wurtzite AlN, C_{Al}, net charge 0, electron spin 1/2, roughly Cs local symmetry by r2SCAN on HSE06 geometries → combined contribution of all aluminum atoms to the net spin magnetisation 0.17 electrons, combined contribution of all carbon atoms to the net spin magnetisation 0.65 electrons, combined contribution of all nitrogen atoms to the net spin magnetisation 0.18 electrons
alpha-Al2O3, Fe_{i}, +1 charge state, S = 3/2, near-Ci symmetry by PBEsol on HSE06 geometries → combined contribution of all aluminum atoms to the net spin magnetisation -0.02 electrons, combined contribution of all iron atoms to the net spin magnetisation 2.68 electrons, combined contribution of all oxygen atoms to the net spin magnetisation 0.34 electrons